formula, symmetry, system, method, result
LiVO3, R-3, "temperature: 900, bands: hse06, carriers: electrons, doping: 19", phonons at Γ and the response to a field (r²SCAN), static dielectric constant used in AMSET 23.4; effective polar optical phonon energy ħω_po 75 meV
Rb2Cu2SnTe4, Fmm2, -, DFT (r2SCAN), mean atomic volume 32 Å³ per atom
defect chalcopyrite ZnGa2Se4, -, (1 0 2) face, r²SCAN+rVV10, surface energy per unit area 0.7 J/m²
Mg3Ga2P4, C2/c, -, r²SCAN+rVV10, net magnetic moment μ 0.0 Bohr magnetons per atom
RaSn3O4, P-62c, -, hybrid DFT (HSE06), mean atomic volume 20 Å³ per atom
Sr2ZnO3, C2/c, -, Boltzmann equation in the hybrid HSE06, off-diagonal fraction κOD/κL at 300 K from phonon Boltzmann transport at the HSE06 level 27.08 %; ratio of the largest to the smallest principal lattice thermal conductivity at 300 K calculated with the HSE06 hybrid functional 1.35; HSE06 lattice thermal conductivity along the least conductive direction at 300 K 1.60 W/mK; HSE06 average phonon linewidth-to-frequency ratio at 300 K 4.8 %; average lattice thermal conductivity at 300 K from the Boltzmann transport equation (HSE06) 1.93 W/mK
Sr2Ti6O11N2, Cm, -, "r²SCANh, of the electrons alone, at long wavelengths", Δn 0.326; RI 2.305
Sr2TaNb4O9, P4/mmm, -, DFT (r2SCAN), net magnetic moment μ 0.0 Bohr magnetons per atom
Na4Bi2O5, P-1, -, AMSET (on r²SCAN's bands), photodiode electron mobility μn 7.4 cm2/V·s; hole mobility in the photodiode 6.5 cm2/V·s
Y5GaTe4, I4/m, (3 1 0) face, r²SCAN+rVV10, surface energy per unit area 0.7 J/m²
Ta2Pd3Se8, Pbam, -, "derived from AMSET without the carriers' screening of phonons (r²SCAN's bands fitted to HSE06's, with spin-orbit coupling), and from the phonons' Boltzmann equation (r²SCAN+rVV10)", "ZT_max (n-type, T = 600 K, κph scaled from 300 K) 0.44"
Co2FeAl, Fm-3m, -, DFT (r2SCAN), energy width ΔE of the transparent range above the lowest plasmon resonance 0.00 eV; photon-energy span of the hyperbolic band 0.00 eV; C*ab 13; color coordinate L* 86; a* -10; CIE b* 9